{"formula": "low-density amorphous InGaZnO4 (5.24 g/cm³)", "case": "In atom (with a share of the trapped electrons; neighbours O at 2.06, 2.21, 2.23, 2.31 and 2.33 Å; nearest metal In at 2.74 Å; 2.71 Å from the defect) at interstitial H (charge -1; as a hydroxyl; nearest metals Zn at 2.6 Å, In at 2.7 Å, In at 2.7 Å, Ga at 3.0 Å and Ga at 3.3 Å)", "xc": "r2SCAN", "remark": "such values missed their lab check, which had only other elements; a learned potential made the glass; metals trap two of the electrons, and in HSE06 such forms are almost never as stable as charge +1; includes a lasting rearrangement of the glass", "¹¹⁵In C_Q [MHz]": 249, "η (EFG)": 0.18}